When C₂₀H₂₄F₆N₆O₂Si [P-1, no. 2] is calculated with r2SCAN+rVV10, the computed least direct gap is 3.00 eV.

We ran GW (G₀W₀@r2SCAN) on NiSnO3 [R-3] and found that its computed least direct gap is 2.89 eV, its quasiparticle weight at valence top is 0.69 and its quasiparticle weight at conduction bottom is 0.81.

When Cr₂(PO₄)(P₂O₇) [C2/c, no. 15] is calculated with DFT-HSE06, the computed least direct gap is 0.49 eV.

When C₂H₄N₂O₄ [P-1, no. 2] is calculated with DFT-HSE06, the computed least direct gap is 5.66 eV and the computed band gap with spin-orbit coupling is 5.64 eV.